## rhombohedral Cs4Pm3TmS8 (space group R-3m, rhombohedral)
r2SCAN+rVV10 results
V/N: 29.7 Å³ per atom

## Rb3Ge2I7 (space group I4/mmm)
r2SCAN+rVV10 results
V/N: 42.1 Å³ per atom

## orthorhombic CaAg5Al2 (space group Immm, orthorhombic)
r²SCAN results
V/N: 19.6 Å³ per atom

## tetragonal LaScCu2 (space group P4/mmm, tetragonal)
r²SCAN results
V/N: 20.1 Å³ per atom